Computed values

O/Zn(1 ML)/Re(0001) was studied in r²SCAN (VASP, free layers: 2, k points: 12, layers: 4), where its O adsorption energy at 1/4 ML equals -2.15 eV and its change in work function at 1/4 ML equals 0.58 eV.
oxygen adsorbed on a single atomic layer of nickel on copper (111) subjected to +7.5% strain was studied in PET-MAD (a learned potential), where its O adsorption energy at 1/4 ML equals -4.26 eV, its O adsorption energy from 1/4 to 1/2 ML equals -3.55 eV, its O adsorption energy from 1/2 to 1 ML equals -2.08 eV and its upright O vibration at 1/4 ML equals 411 cm⁻¹.
Within the mean of r²SCAN and BEEF-vdW, the O/Fe(1 ML)/Co/Fe(110) system subjected to +2% strain is found to have a O adsorption energy at 1/4 ML of -3.38 eV, a O adsorption energy from 1/4 to 1/2 ML of -2.22 eV and an energy of swapping the top two layers under oxygen of 0.25 eV/atom.
Within the mean of r²SCAN and BEEF-vdW, O on Ir–Rh–Ir(111) is found to have a O adsorption energy at 1/4 ML of -1.67 eV, a O adsorption energy from 1/4 to 1/2 ML of -1.30 eV, a O adsorption energy from 1/2 to 1 ML of -0.38 eV, a change in work function at 1/4 ML of 0.19 eV, a upright O vibration at 1/4 ML of 490 cm⁻¹ and an energy of swapping the top two layers under oxygen of -0.17 eV/atom.
O on 2 ML Pd/Pt(111) was studied in r²SCAN (VASP), where its O adsorption energy at 1/4 ML equals -1.44 eV.
Within the mean of r²SCAN and BEEF-vdW, oxygen adsorbed on Zr(0001) strained by +2% is found to have a O adsorption energy at 1/4 ML of -6.12 eV, a O adsorption energy from 1/4 to 1/2 ML of -5.93 eV, a O adsorption energy from 1/2 to 1 ML of -5.30 eV, a change in work function at 1/4 ML of -0.18 eV, a upright O vibration at 1/4 ML of 413 cm⁻¹ and an energy of swapping the top two layers under oxygen of 0.00 eV/atom.
oxygen adsorbed on Co(0001) strained by -3.5% was studied in HSE06 (our DFT code, free layers: 2, k points: 12, layers: 4), where its O adsorption energy at 1/4 ML equals -2.32 eV and its change in work function at 1/4 ML equals 0.75 eV.
oxygen on Cu(111) at +3% strain was studied in r²SCAN (VASP, four layers), where its O adsorption energy at 1/4 ML equals -1.85 eV and its O adsorption energy from 1/4 to 1/2 ML equals -0.61 eV.
the O/Sc(1 ML)/Y/Sc(0001) system subjected to +2% strain was studied in BEEF-vdW (Quantum ESPRESSO, free layers: 2, k points: 12, layers: 4) (remark: a layer is far from its own lattice), where its O adsorption energy at 1/4 ML equals -6.41 eV and its O adsorption energy from 1/4 to 1/2 ML equals -6.51 eV.
oxygen adsorbed on Re(0001) strained by +2% was studied in the mean of r²SCAN and BEEF-vdW, where its O adsorption energy at 1/4 ML equals -3.70 eV, its change in work function at 1/4 ML equals 0.09 eV and its energy of swapping the top two layers under oxygen equals 0.00 eV/atom.
Within the mean of r²SCAN and BEEF-vdW, O/Zn(1 ML)/Os/Re(0001) (ε = +3%) is found to have a O adsorption energy at 1/4 ML of -2.32 eV, a O adsorption energy from 1/4 to 1/2 ML of -1.94 eV, a O adsorption energy from 1/2 to 1 ML of -0.04 eV, a change in work function at 1/4 ML of 0.53 eV, a upright O vibration at 1/4 ML of 353 cm⁻¹ and an energy of swapping the top two layers under oxygen of 0.87 eV/atom.
O on 2 ML Sc/Zr(0001) was studied in HSE06 (VASP, free layers: 2, layers: 4), where its O adsorption energy at 1/4 ML equals -6.67 eV, its O adsorption energy from 1/4 to 1/2 ML equals -6.64 eV and its change in work function at 1/4 ML equals -0.20 eV.
Within the mean of r²SCAN and BEEF-vdW, oxygen on a monolayer of Re on Pd(111) at +3% strain is found to have a O adsorption energy at 1/4 ML of -3.97 eV and an energy of swapping the top two layers under oxygen of 0.62 eV/atom.
O/Tc(1 ML)/Ir/Re(0001) (ε = +6%) was studied in BEEF-vdW (VASP, free layers: 2, k points: 12, layers: 6), where its O adsorption energy at 1/4 ML equals -3.83 eV and its change in work function at 1/4 ML equals 0.21 eV.
Within BEEF-vdW (VASP, free layers: 2, k points: 12, layers: 4), oxygen on Tc(0001) at +9% strain is found to have a O adsorption energy at 1/4 ML of -3.89 eV, a O adsorption energy from 1/4 to 1/2 ML of -3.47 eV and a O adsorption energy from 1/2 to 1 ML of -2.83 eV.
oxygen adsorbed on Ni(111) strained by +1.5% was studied in HSE06 (our DFT code), where its O adsorption energy at 1/4 ML equals -2.39 eV and its change in work function at 1/4 ML equals 1.52 eV.
oxygen on a monolayer of Tc on Cu on Tc(0001) was studied in HSE06 (VASP, free layers: 3, layers: 6), where its O adsorption energy at 1/4 ML equals -3.66 eV and its change in work function at 1/4 ML equals -0.14 eV.
oxygen adsorbed on Pt(111) strained by +1.3% was studied in the mean of r²SCAN and BEEF-vdW, where its O adsorption energy at 1/4 ML equals -1.19 eV, its change in work function at 1/4 ML equals 0.15 eV and its energy of swapping the top two layers under oxygen equals 0.00 eV/atom.
Within r²SCAN (our DFT code, four layers), the O/Co(1 ML)/Ni/Co(0001) system subjected to +2% strain is found to have a O adsorption energy at 1/4 ML of -3.03 eV and a O adsorption energy from 1/4 to 1/2 ML of -1.93 eV.
Within r²SCAN (VASP, four layers), O on Re–Ru–Re(0001) is found to have a O adsorption energy at 1/4 ML of -3.70 eV and a upright O vibration at 1/4 ML of 545 cm⁻¹.
O/Sc(1 ML)/Hf(0001) was studied in BEEF-vdW (VASP, free layers: 2, k points: 12, layers: 4), where its O adsorption energy at 1/4 ML equals -5.87 eV.
Within r²SCAN (VASP, free layers: 2, k points: 12, layers: 6, spin orbit: False), oxygen on a monolayer of Ru on Os on Ru(0001) is found to have a O adsorption energy at 1/4 ML of -3.09 eV and a upright O vibration at 1/4 ML of 514 cm⁻¹.
Within the mean of r²SCAN and BEEF-vdW, oxygen on a monolayer of Pd on Ir on Ru(0001) is found to have a O adsorption energy at 1/4 ML of -0.83 eV, a upright O vibration at 1/4 ML of 457 cm⁻¹ and an energy of swapping the top two layers under oxygen of 0.15 eV/atom.
oxygen adsorbed on a single atomic layer of palladium on rhodium (111) subjected to +1% strain was studied in the mean of r²SCAN and BEEF-vdW, where its O adsorption energy at 1/4 ML equals -1.02 eV, its change in work function at 1/4 ML equals 0.86 eV and its energy of swapping the top two layers under oxygen equals -0.14 eV/atom.